Simulation summary

HfO<sub>5</sub>Sc<sub>2</sub> (space group Cmcm, #63) was studied in r2SCAN meta-GGA, where its shear elastic modulus equals 69 GPa and its Young's modulus equals 182 GPa. The (001) surface of Ag5Ga6O12 (space group Pmmn) was studied in r2SCAN meta-GGA, where its work function equals 6.0 eV. Au<sub>3</sub>Ir<sub>10</sub>Ni<sub>5</sub> (space group P4/mmm, #123) was studied in r2SCAN meta-GGA, where its mean atomic volume equals 14 Å^3/atom. Within derived from a search for surface states (r2SCAN+rVV10), AsGa<sub>3</sub>Se<sub>3</sub> (space group Pmm2, #25) is found to have a surface band gap as a percentage of the bulk gap at the semi-local level of 100 %.